DFT results

Formula; Space group; Case; Method; Distance from O to its nearest atom (in the bulk) [Å]; Löwdin charge of O (in the bulk) [e]
Mo; Im-3m; oxygen interstitial at a screw dislocation with Burgers vector b = 1/2⟨111⟩, 1/2⟨111⟩ dislocation, line along ⟨111⟩, one defect every 8.1 Å along the dislocation; PBEsol; 1.93; -0.56